Within r2SCAN ΔSCF on r2SCAN+rVV10 geometries, a C atom (in C4H12NSi; bonded to 3 H and C; one of 2 alike) of the adsorbed product of the step SiH2(NEt2)2 → SiH2(NEt2)* + NEt2* on clean (-111) face of HfO2 in the monoclinic phase (θ = 0.76 nm⁻²) (remark: its lab check passed, but had no case like this; the product may have lower forms) is found to have an EB(C 1s) (adsorbate-free surface E_vac = 0, calibrated to one experimental line) of 290.23 eV.

The band of the symmetric C-H stretch of CH3 bonded to C (mixed with the antisymmetric C-H stretch of CH2 bonded to C and N; one mode per cell) at the reacting site after the step (O)2Hf(NEtMe)2* + H2O → (O)2Hf(NEtMe)(OH)* + HNEtMe (earlier: Hf(NEtMe)4 binds at O-H and loses NEtMe as HNEtMe, then the grafted group loses NEtMe as HNEtMe to another O-H) on amorphous SiO2 with 4.1 OH/nm² (supercell cross-section 1.5 nm²) was studied in PBEsol (remark: not checked against measurements; one small patch, and a learned potential made the glass; the product may have lower forms), where its IR intensity per cell from the dynamic dipole normal to the surface equals 17 km/mol.

Ir on Al's site in alpha-Al2O3 (R-3c) (charge -3, spin 1/2, about C1 symmetry, nucleus: O with 4 Al at 1.84 to 2.02 Å, 2.76 Å from the atom with the most spin) was studied in r2SCAN on HSE06 geometries (remark: this charge is never the stable one; in a test radical the isotropic part was over 25% off the all-electron value), where its a_iso(¹⁷O) equals -81.5 MHz and its ¹⁷O dipolar hyperfine coupling T (A∥ = a_iso + 2T) equals -9.67 MHz.

An ordered monolayer of the aminosilane C16H37NSi (O-H* + R-SiMe2(NMe2) → O-SiMe2R* + HNMe2, R = dodecyl) on Si(111), with one OH on each top Si atom (coverage 3.13 molecules nm⁻², 2 per surface cell) was studied in rev-vdW-DF2 (remark: includes a rearrangement of the surface), where its number of tail bonds in the gauche conformation equals 0 per cell, its mean number of adsorbate–substrate bonds equals 1 per molecule and its average length of the bonds between the molecule's silicon and surface oxygen equals 1.68 Å.

Within dielectric-dependent r2SCAN hybrid on r2SCAN geometries, Ca substituting for Ga at an undissociated basal screw dislocation in GaN (P6_3mc, No. 186) (Burgers vector 1/3⟨11-20⟩, line along ⟨11-20⟩, core structure: shuffle set, in the middle of a six-membered ring, one defect per 12.7 Å of line) (remark: the same calculation in r2SCAN missed its lab check in Si) is found to have an Eb to the dislocation (q = -1, Eb > 0 attractive) of 1.84 eV.

the reaction Al(N(CH3)2)2(iPr-amd)* → Al(N(CH3)2)(iPr-amd)* + N(CH3)2* on Al-terminated NiAl(100) (iPr-amd: N,N'-diisopropylacetamidinate) was studied in rev-vdW-DF2 (remark: this method missed its lab check), where its energy barrier for the surface reaction from the adsorbed initial state equals 0.50 eV and its transition-state energy relative to the gas-phase reactant equals -2.50 eV.

Within PBEsol, a Cl(i) center in zircon-type O4SiZr (minimum-energy geometry along the jump path) (remark: a rival form or path lies close; not checked against measurements) is found to have a lowest principal value of the elastic dipole tensor for q = +1, EF = E_VBM (positive = expansive) of 6.5 eV, an intermediate principal value of the elastic dipole tensor (positive = expansive) for charge state +1, Fermi level at the VBM of 17.2 eV and a largest principal value of the elastic dipole tensor in charge state +1 with the Fermi level at the VBM (positive for lattice expansion) of 20.2 eV.

Within harmonic transition-state theory on r2SCAN+rVV10//rev-vdW-DF2, the reaction RuO(PhEt)* → Ru(PhEt)* + O* on Ru(10-15) (PhEt: ethylbenzene) (remark: the same calculation in rev-vdW-DF2 missed its lab check on barriers; an adsorbate's ring lies on the surface, and has nearly left its metal; the barrier may be too low, as DFT didn't follow the whole path) is found to have a log₁₀(k_−1/s⁻¹), reverse step, per site with θ = 1 for each reacting adsorbate, T = 300 °C of 5.1.

An O atom (bonded to 3 Ga at 1.84 to 1.98 Å) in amorphous multicomponent oxide with In, Ga and Zn cations in a mole ratio of 1:4:1 (non-defective cell, melt-quench realization 5) was studied in r²SCAN (remark: such values missed their lab check; a learned potential made the glass), where its electric quadrupole coupling constant C_Q of the O-17 nucleus equals 5.18 MHz and its quadrupole asymmetry parameter η equals 0.32.

The Sn(Ge)-N(Ge) complex in diamond-cubic Ge (Fd-3m, No. 227) (total magnetization (μB): 1 for q = 0, 0 for q = -1) was studied in DD-r2SCAN + one-dimensional multiphonon theory with HSE06 coupling (remark: the carrier changes its orbital on the way; one vibration describes it poorly; from an extrapolated curve; such values missed their lab check badly, and real capture can be far faster), where its direct multiphonon hole capture cross-section at 300 K, charge state -1 equals 4.7e-14 cm².

Within r²SCAN, Li interstitial at the C-core 90° basal Shockley partial dislocation in CSi (P6_3mc, No. 186) (4H polytype, Burgers vector 1/3⟨1-100⟩, line along ⟨11-20⟩, glide plane (0001), core structure: glide set, with the double-period reconstruction, one defect per 12.3 Å of line) (remark: not checked against measurements) is found to have a charge transition level ε(+1/-1) at the dislocation core, relative to the bulk VBM of 2.09 eV.

The V(N)-C(Si) complex in β-N4Si3 (N site, CN = 3 (Si), d_avg = 1.74 Å, M = 1 μB (q = -2), 0 μB (q = -3), metastable at q = -2) was studied in r²SCAN (remark: it has rearranged away from the named sites; the same atoms are lower as another defect; such barriers missed their lab check, and real ones can be far lower), where its ΔEb for electron capture, q = -2 (classical, from potential energy curves along the configuration coordinate) equals 0.37 eV, its Marcus barrier for electron capture in charge state -2 equals 0.10 eV and its Marcus barrier for hole capture in charge state -3 equals 1.02 eV.

Within r2SCAN ΔSCF, B on N's site next to interstitial H in h-BN (P63/mmc) (at the measured lattice, charge -1, atom: N with 3 B at 1.42 to 1.46 Å, 2.6 Å from the defect) (remark: such values missed their lab check) is found to have a change in nitrogen 1s binding energy from its perfect-crystal value of -1.37 eV, an initial-state contribution to the N 1s core-level shift relative to the perfect crystal of -1.30 eV and a screening contribution to the N 1s binding-energy shift with respect to the pristine crystal of -0.07 eV.

The removal of one surface atom as RhCl3(g) on Rh(100) surface carrying 7.0 adsorbed chlorine atoms per nm², with no termination before adsorption (1.15 nm^2 surface supercell) was studied in rev-vdW-DF2//r2SCAN+rVV10 (remark: not checked against measurements; an upper bound; r2SCAN+rVV10's magnetism here may be an artefact), where its E_removal (easiest site found, any ligands from the surface) equals 6.41 eV.

Within LAK, Cl interstitial in an a-HfO2/a-SiO2 stack sandwiched between TiN(001) electrodes, with an excess of 1.7 O atoms per nm² (2.3 Å from the electrode's outer plane at interface 1 (with the amorphous HfO2), 8.6×10¹³ per cm²) (remark: one site in one model; the defect moves or rebonds away from this site; includes a wider rearrangement of the stack; only its sign was checked against measurements) is found to have a ΔΦe, positive for increasing effective work function of 0.49 eV.

The reaction H2S(g) → SH* + H* (dissociative adsorption; SH goes to the Ga atom and H to the P atom) at two bonded surface atoms (bare Ga and bare P) on clean (110) GaP (slab area 1.25 nm² per cell) was studied in transition-state theory on HSE06-D3(BJ)//r2SCAN+rVV10 (remark: r2SCAN+rVV10 missed its lab check on barriers), where its log10 of the reaction rate per free site (s⁻¹) from the gas phase at 1 Torr and 400 °C equals 3.0, its log10 of the reaction rate per free site (s⁻¹) from the gas phase at 1 Torr and 550 °C equals 3.0, its log10 of the reaction rate per free site (s⁻¹) from the gas phase at 1 Torr and 700 °C equals 2.9, its base-10 logarithm of the forward reaction rate constant (s⁻¹) from the adsorbed complex at 400 °C equals 6.4, its base-10 logarithm of the forward reaction rate constant (s⁻¹) from the adsorbed complex at 550 °C equals 7.6 and its base-10 logarithm of the forward reaction rate constant (s⁻¹) from the adsorbed complex at 700 °C equals 8.5.

Within ωB97M-V/SMD//B3LYP-D4, TS1 for Si–O bond cleavage in SiF3-OSi(OH)3 (SiO2 cluster model) by aqueous HF2⁻ (1 further explicit water, etchant at 1 mol/L, associative path; at this point: Si-F forms) is found to have a WBI of the Si–O bond to the leaving group of 0.77, a charge of the central Si in Knizia's intrinsic atomic orbital scheme of 2.10 e, a charge of the departing O atom in the intrinsic atomic orbital basis of -1.02 e and a forming-bond Si–F Wiberg index of 0.17.

Within r2SCAN+rVV10, the Ir(100) surface carrying 13.6 adsorbed nitrogen atoms per nm², with no termination before adsorption (1.18 nm^2 surface supercell) (remark: a rebuilt layer, which a real surface needn't reach; from a provisional projection) is found to have a mean ICOHP of the intact Ir–Ir back bonds before modification, for surface Ir bonded to 2 N of the added atoms of -1.56 eV and an average back-bond ICOHP to Ir after surface modification (unbroken bonds, surface Ir with 2 added N) of -1.28 eV.

Si on Ga's site next to a vacancy of In in InGaZnO4 (P2/m) (with its cations ordered, on the In site with 6 O neighbours at a mean 2.19 Å, net spin 2 μB at charge 0 and 1 μB at charge -1) was studied in r²SCAN (remark: one charge is never the lowest (negative U); the same atoms are lower as another defect; such values missed their lab check), where its effective phonon frequency ħΩ for charge state 0 in the 0/-1 configuration coordinate diagram equals 22 meV, its relaxation energy in charge state -1, from the equilibrium geometry of charge state 0 equals 0.42 eV, its Huang–Rhys factor S for relaxation in charge state -1 from the geometry of charge state 0 equals 10, its effective phonon frequency ħΩ for charge state -1 in the 0/-1 configuration coordinate diagram equals 25 meV and its emission FWHM at 0 K for electron capture in charge state 0 equals 0.36 eV.

Within RPBE//rev-vdW-DF2, the surface reaction HCOOH(ads) → CHOH(ads) + O(ads) on Cp-covered Mo(321) (2.4 Cp nm⁻²) (cell cross-section 1.67 nm^2) (remark: the layer has a lower arrangement that the search missed; the clean surface's cell may differ in width) is found to have a ΔETS relative to the clean surface (gas-phase reference for both) of -0.01 eV.

An ordered monolayer of the amine C6H7N (R-NH2 → RNH2*, R = phenyl) on clean palladium (111) surface (coverage 3.81 molecules nm⁻², 2 per surface cell) was studied in optB88-vdW on rev-vdW-DF2 geometries (remark: not checked against measurements; r2SCAN+rVV10's magnetism here may be an artefact), where its energy of reaction per attached molecule starting from the unfunctionalised substrate and the gas (negative if downhill) equals -1.32 eV.

Within transition-state theory on r2SCAN+rVV10 with RPBE's prefactor, a single Hf adatom at a close-packed step of fcc Co(100) (remark: this method missed its lab check on barriers; the adatom is metastable, as it's lower once it enters or rearranges the surface) is found to have a step-edge diffusion hop rate per path along the lower side of the step at 25 °C of 1.6e+09 s⁻¹, a step-edge diffusion hop rate per path along the lower side of the step at 100 °C of 6.1e+09 s⁻¹ and a step-edge diffusion hop rate per path along the lower side of the step at 250 °C of 2.8e+10 s⁻¹.

An O atom (bonded to 2 In and 1 Ga at 1.85 to 2.16 Å) in amorphous multicomponent oxide with In, Ga and Zn cations in a mole ratio of 4:1:1 (non-defective cell, melt-quench realization 6) was studied in r²SCAN (remark: such values missed their lab check; a learned potential made the glass), where its electric quadrupole coupling constant C_Q of the O-17 nucleus equals 4.94 MHz and its quadrupole asymmetry parameter η equals 0.54.

hexafluoroacetylacetone (enol) adsorbed on bare wurtzite ZnO(10-10) (intact molecule, surface coverage 0.75 nm^-2) was studied in RPBE-D3//r2SCAN+rVV10 (remark: not checked against measurements; at best metastable, as a reacted form is lower in r2SCAN+rVV10), where its adsorption energy E_ads (negative = exothermic) equals -1.36 eV.